Calculated properties

## SiC (polytype 3C, space group F-43m, dopant Cd, Si-site dopant occupancy 3.12%, concentration 1.5×10²¹ cm⁻³), periodic dopants in charge state q = 0, undoped lattice parameters from r2SCAN, w/o SOC
TASK on r²SCAN geometries results
remark: not checked against measurements; the valence band edge is ill-defined
calculated second-lowest minority-spin in-gap impurity band, mean energy above the VBM: 0.72 eV
calculated E$_{min}$ − E$_{VBM}$ of the second-lowest minority-spin in-gap impurity band: 0.63 eV
calculated E$_{top}$ − E$_{VBM}$ of the second-lowest minority-spin impurity band in the gap: 0.83 eV
filling of the second-lowest minority-spin dopant-induced band in the gap: 4 %
Cd weight of the second-lowest minority-spin in-gap impurity band: 18 %
weight of the second-lowest minority-spin in-gap impurity band on the atoms neighboring Cd: 38 %

## cubic diamond (Fd-3m) with 1.56% substitution of C by Tl (dopant density 2.8×10²¹ cm⁻³), periodic dopants in charge state q = 0, undoped lattice parameters from r2SCAN, w/o SOC
TASK on r²SCAN geometries results
remark: not checked against measurements; the valence band edge is ill-defined
calculated second-lowest minority-spin in-gap impurity band, mean energy above the VBM: 1.14 eV
calculated E$_{min}$ − E$_{VBM}$ of the second-lowest minority-spin in-gap impurity band: 0.96 eV
calculated E$_{top}$ − E$_{VBM}$ of the second-lowest minority-spin impurity band in the gap: 1.47 eV
filling of the second-lowest minority-spin dopant-induced band in the gap: 53 %
Tl weight of the second-lowest minority-spin in-gap impurity band: 25 %
weight of the second-lowest minority-spin in-gap impurity band on the atoms neighboring Tl: 35 %